Calculated properties

Formula	Symmetry	System	Theory	Remark	Result
Nb3B2	P4/mbm, tetragonal	-	PBEsol	-	density of states within about 0.2 eV of the Fermi level 0.291 states/eV per atom
MgNbCo2	P4/mmm, tetragonal	cell parameters taken from MgNbPt2	HSEsol	-	density of states within about 0.2 eV of the Fermi level 0.373 states/eV per atom
SnGe5	Imm2, orthorhombic	-	LDA+SOC	-	density of states within about 0.2 eV of the Fermi level 0.044 states/eV per atom
Cu2VTeS3	Cm, monoclinic	biaxial ε∥ = +1.5%, (001) plane	vdW-DF-cx	-	density of states within about 0.2 eV of the Fermi level 0.539 states/eV per atom; energy relative to the unstrained cell 2.036 meV/atom; mean in-plane stress, positive in tension 1.101 GPa
Ti4Mn	I4/m	-	r²SCAN+rVV10	-	density of states within about 0.2 eV of the Fermi level 1.104 states/eV per atom
FeNi2S4	C2/m, monoclinic	-	r²SCAN+SOC	doubtful	density of states within about 0.2 eV of the Fermi level 0.421 states/eV per atom; largest spin moment on one atom 3.344 μB; largest orbital moment on one atom, in size 0.044 μB
BaGa3Al	I4mm, tetragonal	-	MS2	-	density of states within about 0.2 eV of the Fermi level 0.284 states/eV per atom
MgRuCuSn	F-43m, cubic	-	HSE06	-	density of states within about 0.2 eV of the Fermi level 0.400 states/eV per atom; mean Fermi velocity 7.549 10⁵ m/s; shear modulus (Hill average) 36.52 GPa; Young's modulus (Hill average) 100.3 GPa; elastic constant C11 143.9 GPa; elastic constant C12 125.6 GPa